Simulation summary

Formula & Space group & Functional & c$_{11}$ [GPa] & c$_{12}$ [GPa] & c$_{13}$ [GPa] & c$_{33}$ [GPa] & c$_{44}$ [GPa] \\
\hline
Sr2LaSi6 & P6/mmm & GGA-PBEsol & 80.89 & 89.46 & 36.77 & 96.36 & 55.41 \\